- 4H-silicon carbide, pair made of an O dopant on a C site and a B dopant on a Si site, 4H polytype, charge 0, spin 1/2, on the hexagonal site of C and the quasi-cubic site of Si, about Cs symmetry, nucleus: C with 4 Si at 1.88 to 1.90 Å, 4.4 Å from the atom with the most spin, mean of 2 alike: DD-PBE0 on HSE06 geometries isotropic ¹³C hyperfine coupling a 24.1 MHz, axial ¹³C hyperfine coupling b (A∥ = a + 2b) 0.82 MHz, net spin on the atom (in its Voronoi cell) 0.011 electrons